- niobium diselenide, freestanding sheet: PBEsol length of lattice vector a 3.423 Å, thickness between the outermost atoms 3.340 Å
- In3Al3AsSb5 [Pm]: PBEsol length of lattice vector a 7.644 Å, unit-cell edge length b 4.445 Å, c lattice constant 10.84 Å
- MgCdZnTe3 [P63mc], Cl_{Te} (next to 1 Cd and 3 Mg), on 1 of 18 sublattice sites: PBEsol length of lattice vector a 4.486 Å, c lattice constant 22.06 Å, average nearest-neighbor distance at the 4-coordinate dopant site 2.914 Å, relative variation of the volume per atom 0.680 %
- copper aluminum ditelluride [R-3m]: PBEsol length of lattice vector a 3.955 Å, c lattice constant 19.25 Å, ρ_calc 6.605 g/cm3, avg. NN distance r_NN 2.776 Å, shortest interatomic distance 2.762 Å [experimental value: CuAlTe2 (chalcopyrite, I-42d): density = 5.5 g/cm³]